First-principles data

According to PBEsol+D3(BJ), CsPbBiCl₆ [P312] has a computed smallest valence-to-conduction band gap at the same k-point of 3.441 eV.